We ran r2SCAN+U on RbMoO(PO$_4$)Cl in P4/nmm and found that its volume is 17.6 Å³/atom.
When holes in Sr$_3$AgSbO$_6$ in R$\bar{3}$c is calculated with HSE06+SOC, the Seebeck coefficient at 600 K (doping 1e+18 per cm³) is 798 μV/K, the Seebeck coefficient at 600 K (doping 1e+19 per cm³) is 600 μV/K, the Seebeck coefficient at 600 K (doping 1e+20 per cm³) is 402 μV/K and the Seebeck coefficient at 600 K (doping 1e+21 per cm³) is 202 μV/K.
When Ti$_2$FeNiSb$_2$ in R3m is calculated with r²SCAN, the highest phonon frequency is 340 cm-1, the highest longitudinal phonon frequency at gamma is 338 cm-1, the mean phonon frequency is 208 cm-1, the Debye temperature of the mean phonon frequency is 399 K, the widest phonon gap is 20 cm-1 and the zero point energy is 38.7 meV/atom.
We ran r²SCAN on ZnSnAsP in I2$_1$2$_1$2$_1$ (remark: signs depend on the cell's orientation) and found that its Pockels coefficient (r63) is -3.04 pm/V, its Pockels coefficient (r41) is -3.03 pm/V and its Pockels coefficient (r52) is -3.02 pm/V.
We ran r2SCAN+rVV10 on InSbSe4 in P2/m (at 300 K) and found that its lattice thermal conductivity is 4.4 W/(m K), its isotopically pure lattice thermal conductivity is 4.4 W/(m K), its lattice thermal conductivity in 100 nm grains is 3.1 W/(m K), its lattice thermal diffusivity is 2.9 mm²/s, its isochoric heat capacity is 1.53 MJ/(m³ K) and its heat capacity weighted anharmonic linewidth percent of frequency is 2.0.
We ran HSE on the S 2p3/2 core level of C$_4$H$_6$PtS$_6$ in P2$_1$/c and found that its binding energy from the valence band top is 162.63 eV.
We ran r2SCAN+U on SrCrF$_4$ in I4/mcm and found that its vibrational free energy (50 K) is 45 meV/atom, its vibrational free energy (100 K) is 43 meV/atom, its vibrational free energy (200 K) is 29 meV/atom, its vibrational free energy (298 K) is 6 meV/atom, its vibrational free energy (600 K) is -106 meV/atom and its vibrational free energy (1000 K) is -312 meV/atom.
We ran r2SCAN+U on FeCrF5 in P-1 (remark: has imaginary modes) and found that its most imaginary phonon frequency is -26 cm-1, its highest phonon frequency is 749 cm-1 and its highest longitudinal phonon frequency at gamma is 743 cm-1.
When Nb$_4$GaSnC$_2$ in P$\bar{6}$m2 is calculated with r²SCAN, the plasma energy is 4.8 eV, the root mean square Fermi speed is 0.54 ×10⁶ m/s, the states of both spins at Fermi level is 0.46 per eV per atom, the electron phonon coupling lambda is 0.60, the transport electron phonon coupling is 0.61 and the phonon energy below which half of the transport coupling lies is 21 meV.
When cubic MgZrF$_6$ is calculated with r²SCAN (remark: has imaginary modes; without LO-TO splitting), the highest zone-center phonon is 656 cm-1.
When holes in Ag$_2$HgGeS$_4$ in Pc is calculated with HSE06+SOC, the highest power factor over relaxation time (with a coefficient of at least 100 microvolt per K, 300 K) is 8.5 ×10¹⁰ W/(m K² s).
We ran r2SCAN+rVV10 on Hg$_3$TeS$_2$ in Cc and found that its volume is 28.4 Å³/atom.
We ran r²SCAN on VPd$_2$ in Immm and found that its percent change of axes for 1 percent of volume (a) is 0.39, its percent change of axes for 1 percent of volume (b) is 0.26 and its percent change of axes for 1 percent of volume (c) is 0.35.
We ran r²SCAN on GaAl$_3$O$_6$ in R$\bar{3}$ and found that its compliances at 0 K (S11 + S12) is 1.77 1/TPa, its compliances at 0 K (S13) is -0.46 1/TPa and its compliances at 0 K (S33) is 2.43 1/TPa.
We ran r2SCAN+SOC on holes in BiMgO3 in P21/c and found that its Seebeck coefficient at 300 K (doping 1e+18 per cm³) is 674 μV/K, its Seebeck coefficient at 300 K (doping 1e+19 per cm³) is 476 μV/K, its Seebeck coefficient at 300 K (doping 1e+20 per cm³) is 279 μV/K and its Seebeck coefficient at 300 K (doping 1e+21 per cm³) is 100 μV/K.
We ran r²SCAN on Cu2CoSnS4 in I-42m (at 300 K) and found that its frequency below which heat is carried (50%) is 42 cm-1 and its frequency below which heat is carried (90%) is 76 cm-1.